With LAK on r²SCAN geometries, we obtain for an O atom (bonded to 2 Ga and 1 Zn; 1.81 Å from the defect) at interstitial H (charge +1; as a hydroxyl; nearest metals Zn at 2.4 Å, Ga at 2.5 Å, Ga at 2.6 Å, In at 2.8 Å and In at 3.0 Å) in low-density amorphous InGaZnO4 (4.75 g/cm³) (remark: such values missed their lab check; a learned potential made the glass; includes a lasting rearrangement of the glass) a ¹⁷O quadrupole coupling C_Q (eQV_zz/h) of 4.30 MHz.